Simulation summary

Q: What does GGA-PBEsol give for In₄P₂AsSb [No. 115] (pressurized to 2 GPa) (remark: without LO-TO splitting)?
A: The maximum zone-center phonon frequency (no LO-TO splitting) is 313 1/cm.